When monoclinic ClI2K (space group P2/m) is calculated with r2SCAN, of the electrons alone, at long wavelengths, the birefringence Δn is 1.205 and the refractive index (RI) is 2.067.
We ran HSE06, of the electrons alone, at long wavelengths on rhombohedral AgBiO6Ti2 (space group R3) and found that its birefringence Δn is 0.229 and its refractive index (RI) is 2.400.
We ran r2SCAN, of the electrons alone, at long wavelengths on rhombohedral NaPt2Se3 (space group R-3m) and found that its birefringence Δn is 1.058 and its refractive index (RI) is 3.271.
We ran r2SCAN, of the electrons alone, at long wavelengths on rhombohedral LiLuTe2 (space group R-3m) and found that its birefringence Δn is 0.278 and its refractive index (RI) is 2.746.